Calculated properties

Pd-In-Sn compound Pd3InSn2 in P6/mmm, P6/mmm chemical order, 60% hetero-pairs
functional: PET-OMAD-S (machine-learned potential)
volume: 20 Å³/atom

Pb2BiSbTe5 in P1, on the lattice of Sn2BiSbTe5
functional: LDA
calculated smallest direct gap: 0.312 eV

Fe in Fm-3m, parallel spin configuration
functional: AM05
magnetic moment: 0.0 μB/atom
measured: Fe (cubic): saturation moment per atom 2.22 μB (low temperature)

strontium lead chloride SrPbCl6 in R-3m
functional: DD-PBE0
calculated band gap: 2.9 eV

NiAs-type TiSe
functional: PBEsol
remark: without LO-TO splitting
highest zone-center phonon: 273 cm-1

rubidium potassium mercury phosphide Rb2K2HgP2 in R-3m
functional: PBEsol
bulk modulus: 17 GPa

HfAuZn4 in P6/mmm, -2.4% uniaxial strain along [0001]
functional: PBEsol
density of states within about 0.2 eV of the Fermi level: 0.346 states/eV per atom
energy relative to the unstrained cell: 5.615 meV/atom
uniaxial stress, positive in tension: -4.407 GPa

lanthanum oxide La4O3 in I4/mmm, (001)-plane biaxial strain: +0.5%
functional: r2SCAN
calculated band gap: 0.0 eV

Ta-Ir-Co compound TaIrCo4 in F-43m, under biaxial strain of +1.5% in the (001) plane, other dimensions fixed
functional: PBEsol
mean distance to the nearest neighbour: 2.466 Å
shortest distance from Co to its first shell of neighbours: 2.331 Å
longest distance from Co to its first shell of neighbours: 2.372 Å

lanthanum nickel aluminum silicide La2Ni4Al3Si in P-4m2
functional: PET-OMat-S (machine-learned potential)
elastic constant C11: 147.9 GPa
elastic constant C12: 55.90 GPa
elastic constant C13: 87.77 GPa
elastic constant C33: 115.1 GPa
elastic constant C44: -8.38 GPa

Pd-Au-Ag-Sn compound Pd2AuAgSn4 in P-3m1
functional: PBEsol
lowest optical phonon at the zone centre (negative if imaginary): 53.89 cm⁻¹

plutonium germanide PuGe in Pnma
functional: PBEsol
density of states within about 0.2 eV of the Fermi level: 2.939 states/eV per atom
spin polarisation near the Fermi level: 86.97 %
largest spin moment on one atom: 5.019 μB